Calculated properties

| Compound | Case | Theory | Remark | Ga 1s binding energy shift in the initial-state approximation, relative to the Ga mean in the pristine film [eV] | Initial-state Ga 1s core-level binding energy shift relative to the same atom in the defect-free structure [eV] |
|---|---|---|---|---|---|
| amorphous In-Ga oxide (In:Ga = 1:5) | Ga atom (bonded to 4 O; 2.97 Å from the defect) at interstitial H (charge -1; as H on metal; nearest metals In at 1.7 Å, Ga at 2.3 Å, Ga at 2.7 Å, Ga at 2.9 Å and Ga at 3.0 Å) | r²SCAN | not checked against measurements; a learned potential made the glass; usually not the lowest form at this charge; includes a lasting rearrangement of the glass; without the cell's charged background, about 0.2 eV higher per unit of positive charge; with the core hole its sign may differ | -0.05 | -0.21 |
| a-In–Ga–Zn–O with cation ratio In:Ga:Zn = 1:2:1 | Ga atom (bonded to 4 O; 3.97 Å from the defect) at an O vacancy (charge 0; the missing O was bonded to 1 In and 2 Ga; nearest metals Ga at 1.6 Å, In at 1.9 Å, Ga at 2.4 Å, Zn at 2.8 Å and In at 3.6 Å) | r²SCAN | not checked against measurements; a learned potential made the glass; with the core hole its sign may differ | -0.11 | 0.05 |
| amorphous Ga-Zn oxide (Ga:Zn = 5:1) | Ga atom (bonded to 4 O; 3.91 Å from the defect) at interstitial H (charge +1; as a hydroxyl; nearest metals Ga at 2.3 Å, Ga at 2.4 Å, Ga at 2.6 Å, Zn at 2.6 Å and Ga at 3.1 Å) | r²SCAN | not checked against measurements; a learned potential made the glass; without the cell's charged background, about 0.2 eV higher per unit of positive charge; with the core hole its sign may differ | 0.03 | 0.05 |
| a-In–Ga–Zn–O with cation ratio In:Ga:Zn = 1:4:1 | Ga atom (bonded to 5 O; 3.28 Å from the defect) at an O vacancy holding one H (charge -1; as H on metal; the missing O was bonded to 1 In, 2 Ga and 1 Zn; nearest metals Ga at 1.7 Å, Zn at 2.1 Å, In at 2.3 Å, Ga at 2.6 Å and Ga at 3.4 Å) | r²SCAN | not checked against measurements; a learned potential made the glass; metals trap two of the electrons, and in HSE06 such forms are almost never as stable as charge +1; includes a lasting rearrangement of the glass; without the cell's charged background, about 0.2 eV higher per unit of positive charge; with the core hole its sign may differ | -0.02 | 0.06 |